Calculated properties

Crystal  System  Functional  Remark  Result
clean (111) surface of iridium  Mo atom (in C4MoO4; bonded to 4 C, and to 3 Ir of the surface) of reacted Mo(CO)6 (split into C4MoO4 (on Ir) and 2 × CO (on Ir)), surface coverage 0.98 nm⁻²  r²SCAN on r²SCAN+rVV10 geometries  other products may be lower  Bader charge on Mo in the ground state 1.30 e; q_Bader(Mo) with the core hole (hole charge included) 0.92 e; increase in the adsorbate's Bader electron population with the core hole (an overestimate of the charge transfer) 1.03
hydroxylated bixbyite-type In2O3(111) (3.4 bridging OH nm⁻²)  band of the symmetric C-H stretch of CH3 bonded to Si (3 modes per cell) at the reacting site after the step O-H* + SiMe3(NMe2) → O-SiMe3* + HNMe2, cell area 1.8 nm²  r²SCAN+rVV10  noisy force constants; the product may have lower forms  Cartesian force constant of the bonded pair projected onto the bond axis 29.5 eV/Å²